Simulation summary

According to HSE06 (partly with r²SCAN force constants) + T-matrix and Boltzmann transport, Rh on Si's site in 3C-SiC (space group F-43m) (charge +1, no free-carrier scattering, 1e20 defects/cm³) (remark: the same calculation in r2SCAN missed its lab check on dopants that give free carriers; from a small supercell, whose images affect the defect strongly) has an average phonon-defect scattering rate at 2 THz due to the mass difference only of 0.58 ns⁻¹, an average phonon-defect scattering rate at 3 THz due to the mass difference only of 4.3 ns⁻¹, an average phonon-defect scattering rate at 4 THz due to the mass difference only of 26 ns⁻¹, an average phonon-defect scattering rate at 6 THz due to the mass difference only of 350 ns⁻¹, an average phonon-defect scattering rate at 8 THz due to the mass difference only of 91 ns⁻¹ and an average phonon-defect scattering rate at 12 THz due to the mass difference only of 57 ns⁻¹.
According to HSE06 (partly with r²SCAN force constants) + T-matrix and Boltzmann transport, As_Al in sapphire (Al2O3) (neutral point defects, number density 1·10²⁰ cm⁻³) (remark: the same calculation in r2SCAN missed its lab check) has an average phonon-defect scattering rate at 2 THz due to the mass difference only of 0.27 ns⁻¹, an average phonon-defect scattering rate at 3 THz due to the mass difference only of 1.9 ns⁻¹, an average phonon-defect scattering rate at 4 THz due to the mass difference only of 9.8 ns⁻¹, an average phonon-defect scattering rate at 6 THz due to the mass difference only of 160 ns⁻¹, an average phonon-defect scattering rate at 8 THz due to the mass difference only of 84 ns⁻¹ and an average phonon-defect scattering rate at 12 THz due to the mass difference only of 38 ns⁻¹.
According to PBEsol (partly with r²SCAN force constants) + T-matrix and Boltzmann transport, Ti_Al in zinc blende AlP (+1 charge state, 1 × 10²⁰ defects per cm³, excluding phonon scattering by free carriers) (remark: the same calculation in r2SCAN missed its lab check on dopants that give free carriers) has an average phonon-defect scattering rate at 1 THz due to the mass difference only of 0.027 ns⁻¹, an average phonon-defect scattering rate at 1.5 THz due to the mass difference only of 0.17 ns⁻¹, an average phonon-defect scattering rate at 2 THz due to the mass difference only of 0.74 ns⁻¹, an average phonon-defect scattering rate at 3 THz due to the mass difference only of 14 ns⁻¹, an average phonon-defect scattering rate at 4 THz due to the mass difference only of 24 ns⁻¹ and an average phonon-defect scattering rate at 6 THz due to the mass difference only of 14 ns⁻¹.
According to r²SCAN + T-matrix and Boltzmann transport, H_N in BN (space group #216) (q = -2, H relaxed off-site to a vacancy–interstitial-like geometry, no electron–phonon scattering, defect density 1e20 cm⁻³) (remark: this method missed its lab check on dopants that give free carriers) has an average phonon-defect scattering rate at 3 THz due to the mass difference only of 0.023 ns⁻¹, an average phonon-defect scattering rate at 4 THz due to the mass difference only of 0.071 ns⁻¹, an average phonon-defect scattering rate at 6 THz due to the mass difference only of 0.34 ns⁻¹, an average phonon-defect scattering rate at 8 THz due to the mass difference only of 1.0 ns⁻¹, an average phonon-defect scattering rate at 12 THz due to the mass difference only of 4.6 ns⁻¹ and an average phonon-defect scattering rate at 16 THz due to the mass difference only of 16 ns⁻¹.
At the HSE06 (partly with r²SCAN force constants) + T-matrix and Boltzmann transport level, As_O in wurtzite ZnO (space group #186) (-1 charge state, 1 × 10²⁰ defects per cm³, excluding phonon scattering by free carriers) (remark: the same calculation in r2SCAN missed its lab check on dopants that give free carriers) shows an average phonon-defect scattering rate at 1.5 THz due to the mass difference only of 0.72 ns⁻¹, an average phonon-defect scattering rate at 2 THz due to the mass difference only of 2.7 ns⁻¹, an average phonon-defect scattering rate at 3 THz due to the mass difference only of 17 ns⁻¹ and an average phonon-defect scattering rate at 4 THz due to the mass difference only of 9.7 ns⁻¹.
At the r²SCAN + T-matrix and Boltzmann transport level, Mg on Ga's site in β-Ga2O3 (space group C2/m) (octahedral Ga site, charge -1, no free-carrier scattering, 1e20 defects/cm³) (remark: this method missed its lab check on dopants that give free carriers; the longest shear waves are probably too slow) shows an average phonon-defect scattering rate at 1 THz due to the mass difference only of 0.032 ns⁻¹.
At the r²SCAN + T-matrix and Boltzmann transport level, C_N in wurtzite AlN (space group #186) (uncharged, spin moment 1 μB per defect, 1e20 defects per cm³) (remark: this method missed its lab check; leaves out scattering by the defect's spin or reorientation) shows an average phonon-defect scattering rate at 2 THz due to the mass difference only of 0.00060 ns⁻¹, an average phonon-defect scattering rate at 3 THz due to the mass difference only of 0.0030 ns⁻¹, an average phonon-defect scattering rate at 4 THz due to the mass difference only of 0.0094 ns⁻¹, an average phonon-defect scattering rate at 6 THz due to the mass difference only of 0.051 ns⁻¹, an average phonon-defect scattering rate at 8 THz due to the mass difference only of 0.25 ns⁻¹ and an average phonon-defect scattering rate at 12 THz due to the mass difference only of 0.16 ns⁻¹.
At the PBEsol (partly with r²SCAN force constants) + T-matrix and Boltzmann transport level, F_O in monoclinic ZrO2 (O_3c site, defect charge +1, N_def = 1×10²⁰ cm⁻³, scattering by carriers omitted) (remark: the same calculation in r2SCAN missed its lab check on dopants that give free carriers; the host's anharmonic force constants fit less well than usual) shows an average phonon-defect scattering rate at 1.5 THz due to the mass difference only of 0.00070 ns⁻¹, an average phonon-defect scattering rate at 2 THz due to the mass difference only of 0.0025 ns⁻¹, an average phonon-defect scattering rate at 3 THz due to the mass difference only of 0.022 ns⁻¹, an average phonon-defect scattering rate at 4 THz due to the mass difference only of 0.36 ns⁻¹, an average phonon-defect scattering rate at 6 THz due to the mass difference only of 2.0 ns⁻¹ and an average phonon-defect scattering rate at 8 THz due to the mass difference only of 2.8 ns⁻¹.
At the HSE06 (partly with r²SCAN force constants) + T-matrix and Boltzmann transport level, Y_Ga in ZnInGaO4 (space group #160) (ordered model, charge q = 0, n_def = 1×10²⁰ cm⁻³) (remark: the same calculation in r2SCAN missed its lab check; the real, disordered material conducts heat much less well) shows an average phonon-defect scattering rate at 0.5 THz due to the mass difference only of 0.00040 ns⁻¹, an average phonon-defect scattering rate at 1 THz due to the mass difference only of 0.0064 ns⁻¹, an average phonon-defect scattering rate at 1.5 THz due to the mass difference only of 0.035 ns⁻¹, an average phonon-defect scattering rate at 2 THz due to the mass difference only of 0.11 ns⁻¹, an average phonon-defect scattering rate at 3 THz due to the mass difference only of 0.20 ns⁻¹ and an average phonon-defect scattering rate at 4 THz due to the mass difference only of 2.4 ns⁻¹.
At the r²SCAN + T-matrix and Boltzmann transport level, Cu_Ge in diamond-cubic Ge (-3 charge state, 1 × 10²⁰ defects per cm³, excluding phonon scattering by free carriers) (remark: this method missed its lab check on dopants that give free carriers; sensitive to a small gap between the defect's levels) shows an average phonon-defect scattering rate at 0.5 THz due to the mass difference only of 0.00017 ns⁻¹, an average phonon-defect scattering rate at 1 THz due to the mass difference only of 0.0030 ns⁻¹, an average phonon-defect scattering rate at 1.5 THz due to the mass difference only of 0.021 ns⁻¹, an average phonon-defect scattering rate at 2 THz due to the mass difference only of 0.16 ns⁻¹, an average phonon-defect scattering rate at 3 THz due to the mass difference only of 0.58 ns⁻¹ and an average phonon-defect scattering rate at 4 THz due to the mass difference only of 0.29 ns⁻¹.
According to PBEsol (partly with r²SCAN force constants) + T-matrix and Boltzmann transport, Co_Ga in 3C-GaP (defect conc. 1E20/cm3, q = -1, 3 unpaired e⁻, excl. free-carrier scattering) (remark: the same calculation in r2SCAN missed its lab check on dopants that give free carriers; leaves out scattering by the defect's spin or reorientation; the change in the bonds probably reaches beyond the atoms calculated) has an average phonon-defect scattering rate at 0.5 THz due to the mass difference only of 0.00027 ns⁻¹, an average phonon-defect scattering rate at 1 THz due to the mass difference only of 0.0048 ns⁻¹, an average phonon-defect scattering rate at 1.5 THz due to the mass difference only of 0.032 ns⁻¹, an average phonon-defect scattering rate at 2 THz due to the mass difference only of 0.16 ns⁻¹ and an average phonon-defect scattering rate at 3 THz due to the mass difference only of 2.7 ns⁻¹.
According to r²SCAN + T-matrix and Boltzmann transport, Sb on As's site in zinc-blende InAs (space group F-43m) (neutral, 1e20 defects/cm³) (remark: this method missed its lab check; the host's gap nearly or wholly closes in this functional) has an average phonon-defect scattering rate at 0.5 THz due to the mass difference only of 0.011 ns⁻¹, an average phonon-defect scattering rate at 1 THz due to the mass difference only of 0.34 ns⁻¹, an average phonon-defect scattering rate at 1.5 THz due to the mass difference only of 4.9 ns⁻¹ and an average phonon-defect scattering rate at 2 THz due to the mass difference only of 2.2 ns⁻¹.
At the PBEsol (partly with r²SCAN force constants) + T-matrix and Boltzmann transport level, Ge_P in zinc blende InP (space group #216) (-1 charge state, 1 × 10²⁰ defects per cm³, excluding phonon scattering by free carriers) (remark: the same calculation in r2SCAN missed its lab check on dopants that give free carriers) shows an average phonon-defect scattering rate at 0.5 THz due to the mass difference only of 0.0080 ns⁻¹, an average phonon-defect scattering rate at 1 THz due to the mass difference only of 0.20 ns⁻¹, an average phonon-defect scattering rate at 1.5 THz due to the mass difference only of 2.9 ns⁻¹, an average phonon-defect scattering rate at 2 THz due to the mass difference only of 4.4 ns⁻¹ and an average phonon-defect scattering rate at 3 THz due to the mass difference only of 0.56 ns⁻¹.
According to HSE06 (partly with r²SCAN force constants) + T-matrix and Boltzmann transport, Al_Ga in zinc blende GaSb (neutral point defects, number density 1·10²⁰ cm⁻³) (remark: the same calculation in r2SCAN missed its lab check) has an average phonon-defect scattering rate at 0.5 THz due to the mass difference only of 0.0061 ns⁻¹, an average phonon-defect scattering rate at 1 THz due to the mass difference only of 0.12 ns⁻¹, an average phonon-defect scattering rate at 1.5 THz due to the mass difference only of 1.5 ns⁻¹, an average phonon-defect scattering rate at 2 THz due to the mass difference only of 8.6 ns⁻¹ and an average phonon-defect scattering rate at 3 THz due to the mass difference only of 6.2 ns⁻¹.
At the HSE06 (partly with r²SCAN force constants) + T-matrix and Boltzmann transport level, Sb on Si's site in beta-Si3N4 (space group P63/m) (charge -1, Sb relaxed off the site, like an interstitial beside a vacancy, no free-carrier scattering, 1e20 defects/cm³) (remark: the same calculation in r2SCAN missed its lab check on dopants that give free carriers; this method makes the pure crystal's conductivity far too high) shows an average phonon-defect scattering rate at 2 THz due to the mass difference only of 1.9 ns⁻¹, an average phonon-defect scattering rate at 3 THz due to the mass difference only of 19 ns⁻¹, an average phonon-defect scattering rate at 4 THz due to the mass difference only of 76 ns⁻¹, an average phonon-defect scattering rate at 6 THz due to the mass difference only of 190 ns⁻¹, an average phonon-defect scattering rate at 8 THz due to the mass difference only of 89 ns⁻¹ and an average phonon-defect scattering rate at 12 THz due to the mass difference only of 66 ns⁻¹.
At the r²SCAN + T-matrix and Boltzmann transport level, Co_Al in zinc blende AlAs (defect conc. 1E20/cm3, q = -1, 3 unpaired e⁻, excl. free-carrier scattering) (remark: this method missed its lab check on dopants that give free carriers; leaves out scattering by the defect's spin or reorientation) shows an average phonon-defect scattering rate at 0.5 THz due to the mass difference only of 0.0029 ns⁻¹, an average phonon-defect scattering rate at 1 THz due to the mass difference only of 0.055 ns⁻¹, an average phonon-defect scattering rate at 1.5 THz due to the mass difference only of 0.38 ns⁻¹, an average phonon-defect scattering rate at 2 THz due to the mass difference only of 2.2 ns⁻¹, an average phonon-defect scattering rate at 3 THz due to the mass difference only of 15 ns⁻¹ and an average phonon-defect scattering rate at 4 THz due to the mass difference only of 8.9 ns⁻¹.